Compound  Case  Functional  Sb–O distance to the 6 nearest O neighbors [Å]  Sb–O bond-stretching stiffness for each of the 6 O atoms closest to Sb [eV/Å²]
MgO  Sb incorporated on the Mg sublattice (Sb$_{\mathrm{Mg}}$), in the q = +1 charge state  r2SCAN  2.22  3.6